formula; symmetry; system; functional; theoretical band gap [eV]; measured
Mg2MnAs2O8; #2; -; HSE; 3.2; -
NaBaVF6; #149; biaxial ε_∥ = +1%, (0001) plane; sX-LDA; 5.2; -
C2H6IN; #61; -; r²SCAN+D3(BJ)-ATM; 2.3; -
TlGaF6; #148; biaxial ε_∥ = -1.5%, (0001) plane; GGA-PBEsol; 2.8; -
C12Cl8N4S2; C2/m; -; r²SCAN+D3(BJ); 0.2; -
IrCu3; #12; +2% (001) biaxial strain, out-of-plane dimension fixed; GGA-PBEsol; 0.0; -
TaAl3 (tantalum trialuminide); #225; -; r²SCAN+SOC; 0.0; TaAl3 (I4/mmm): band gap = 0 eV (metallic, no gap)
Bi3SbS2Te4; #160; biaxial ε_∥ = -3.6%, (0001) plane; TPSSh; 1.1; -
ScAuPd4; #216; -; HSE; 0.0; -
CaHfN2; #59; -; HLE17; 2.1; -
Tl2NiSnTe4; #121; -; HSE; 0.9; -
GaAl7P2As6; #6; -; DFT-LDA; 1.3; -
HfVNi4Si4; Cmmm; -; PBEsol+SOC; 0.0; -
Ag3BiSe4; #25; -; r²SCAN; 0.0; -
Na2CO3 (sodium carbonate); #194; biaxial ε_∥ = -1.5%, (0001) plane; evGW@r²SCAN; 7.2; -
UNi2P2; #139; uniaxially strained by +0.75% along [110]; PBEsol+SOC; 0.0; -